{"compound": "Hf5ZrC4N2", "space_group": "P3m1", "system": "neutral C vacancy (site 3 of 4), supercell of 48 atoms", "method": "r²SCAN", "density of states within about 0.4 eV of the Fermi level [states/eV per atom]": 0.200}
{"compound": "Mn5Co(10-10)", "space_group": "P-62m", "system": "film thickness 3.7 Å", "method": "PBEsol+SOC", "remark": "doubtful", "surface energy [J/m²]": 3.49}
{"compound": "SnPtS3Se", "space_group": "Cm", "system": "sheet, 3 layers", "method": "HISS+SOC", "remark": "doubtful", "ionization energy [eV]": 7.15}
{"compound": "Hf3BSe3", "space_group": "P21/m", "method": "GGA-PBEsol", "bulk modulus [GPa]": 84}
{"compound": "CsYZnTe3", "space_group": "Cmcm", "method": "WC", "calculated widest gap near the Fermi level [eV]": 1.422, "calculated gap between filled and empty levels [eV]": 1.422}
{"compound": "WSi2O6(001)", "space_group": "C2/c", "system": "film thickness 4.8 Å", "method": "HSE", "calculated smallest direct gap [eV]": 1.170}
{"compound": "BeCu2Br4", "space_group": "I-42m", "system": "(100) surface, 5.6 Å film", "method": "SCAN+rVV10", "ionization energy [eV]": 5.75}
{"compound": "BaPtZn3", "space_group": "I4mm", "method": "DFT-LDA", "calculated band gap [eV]": 0.00}
{"compound": "LiRaAgAs2(100)", "space_group": "I-4m2", "system": "film thickness 6.9 Å", "method": "MVS", "work function [eV]": 2.64}
{"compound": "Hf3ZrTiSe10", "space_group": "Cm", "system": "two-dimensional structure, 1-layer slab", "method": "rVV10", "formation energy [eV per atom]": -1.14}
{"compound": "Pb4CdTe2S3", "space_group": "Immm", "method": "MACE-MPA-0 (machine-learned potential)", "formation energy [eV per atom]": -0.44}
{"compound": "MgRh2Si(001)", "space_group": "Cmcm", "system": "film thickness 7.0 Å", "method": "r²SCAN", "mean distance to the nearest neighbour [Å]": 2.388, "distance between the film's outermost nuclei [Å]": 6.165, "shortest distance between two atoms [Å]": 2.263}
{"compound": "TaGe2", "space_group": "P3212", "method": "BLYP", "density of states within about 0.4 eV of the Fermi level [states/eV per atom]": 0.320}
{"compound": "Sc3CoRh2Pt6", "space_group": "C2/m", "method": "SOGGA11", "formation energy [eV per atom]": -0.87}
{"compound": "CaMn4Ge6(100)", "space_group": "I-42m", "system": "film thickness 9.5 Å", "method": "r²SCAN", "remark": "doubtful", "work function [eV]": 4.36}
{"compound": "Cs2OsO2Cl4(100)", "space_group": "I4/mmm", "system": "film thickness 7.2 Å", "method": "r2SCAN+rVV10", "ionization energy [eV]": 6.15}
{"compound": "Hf2ZrNbN4", "space_group": "P-6m2", "system": "Pb replacing Zr, 1 in every 4 substituted", "method": "r²SCAN", "lattice constant a [Å]": 3.128, "lattice constant c [Å]": 11.10, "mean distance from the doped site to its 6 nearest neighbours [Å]": 2.480, "change in volume per atom [%]": 2.545}
{"compound": "Pd3Au5", "space_group": "Cmmm", "method": "OFR2", "density of states within about 0.4 eV of the Fermi level [states/eV per atom]": 0.595}
{"compound": "Co8Pt3", "space_group": "C2/m", "system": "(100) surface, 3.9 Å film", "method": "PBEsol+DMFT", "calculated band gap [eV]": 0.00}
{"compound": "YCu4Ga", "space_group": "Cmmm", "method": "HSEsol", "density of states within about 0.4 eV of the Fermi level [states/eV per atom]": 0.363}
{"compound": "CsKO2", "space_group": "C2/c", "method": "DSH", "calculated widest gap near the Fermi level [eV]": 5.824, "calculated gap between filled and empty levels [eV]": 5.824}
{"compound": "ZrPd4Zn5", "space_group": "P4/mmm", "system": "neutral Pd vacancy (next to 5 Pd, 8 Zn and 1 Zr), 40-site supercell, all Δμ = 0 relative to the elemental phases", "method": "r²SCAN", "formation energy [eV]": 1.57}
{"compound": "CdIn2O4", "space_group": "I41/amd", "system": "Mo substituting for Cd, 1 in 4", "method": "r²SCAN", "remark": "doubtful: the moment doesn't fit the electron count, so bands are partly filled on this k-mesh", "net spin moment of the cell [μB]": 2.333, "largest spin moment on one atom [μB]": 1.287}
{"compound": "Sr3InRhO6", "space_group": "R-3c", "system": "Ru replacing Rh, 1 in every 4 substituted", "method": "GGA-PBEsol", "calculated widest gap near the Fermi level [eV]": 0.776, "calculated gap between filled and empty levels [eV]": 0.000}
{"compound": "CrPd2Au6", "space_group": "C2/m", "system": "(100) surface, 11.5 Å film", "method": "HSE", "remark": "not the ground state", "density of states within about 0.2 eV of the Fermi level [states/eV per atom]": 0.255, "spin polarisation near the Fermi level [%]": 18.88, "largest spin moment on one atom [μB]": 3.944}
{"compound": "FeCo3(100)", "space_group": "I4/mmm", "system": "film thickness 8.7 Å", "method": "r²SCAN", "work function [eV]": 4.38}
{"compound": "ScHfCuGa(110)", "space_group": "F-43m", "system": "film thickness 9.2 Å", "method": "HSE", "work function [eV]": 3.98}
{"compound": "NaLiZnO2(100)", "space_group": "C2/m", "system": "film thickness 5.3 Å", "method": "HSE", "electron affinity [eV]": 1.48}
{"compound": "CaCd3O2S2", "space_group": "Pmm2", "method": "MVS", "electron effective mass [electron masses]": 0.21}
{"compound": "Zn8S6TeSe", "space_group": "Pm", "method": "DFT-LDA", "electron effective mass [electron masses]": 0.14}
{"compound": "TaNi2Al", "system": "(110) film, about 13 Å thick, with Co for the outermost Ni", "method": "HSE", "work function [eV]": 4.52}
{"compound": "BaMgS2", "space_group": "Pmmn", "system": "(010) surface, 12.5 Å film", "method": "HSE", "ionization energy [eV]": 5.19}